Computed values

orthorhombic ReVB2 [Amm2]; PET-OMat-S (machine-learned potential); wavenumber of the lowest-lying optical phonon at the Brillouin zone centre (negative if imaginary): 215.2 1/cm
Zr2Te3SeCl4 [Cm]; PET-MAD-S 1.6 (machine-learned potential) (remark: without LO-TO splitting); highest optical phonon frequency at Γ: 272 1/cm
Zr4N2AsSb [P-6m2]; r2SCAN; formation enthalpy: -1.39 eV/atom
monoclinic Sn3PtS4Se2Te2 [Cm]; rVV10; modulus of rigidity (Hill average): 18.13 GPa; polycrystalline Young's modulus (Hill): 46.73 GPa; maximum phonon frequency at Γ (simulation cell): 269.0 1/cm; alloy formation enthalpy from the Pm parent compounds Pt2S2SeTe and Sn2S2SeTe: -22.50 meV per atom; polycrystalline Poisson's ratio ν (Hill average): 0.289
Ta3Ga2 [P4/mbm]; r2SCAN; density of states within about 0.2 eV of the Fermi energy: 0.292 states/eV per atom
SnSiC [P-3m1], +1.5% uniaxial strain along [1-100]; r2SCAN; wavenumber of the lowest-lying optical phonon at the Brillouin zone centre (negative if imaginary): 75.89 1/cm
monoclinic HgIn2TeSe3 [Cm]; mBEEF; alloy formation enthalpy from the P-42m parent compounds HgIn2Se4 and HgIn2Te4: 4.631 meV per atom
perovskite BiInO3 [Pna21], +2.4% biaxial strain in the (001) plane; PBEsol (remark: without LO-TO splitting); highest optical phonon frequency at Γ: 551 1/cm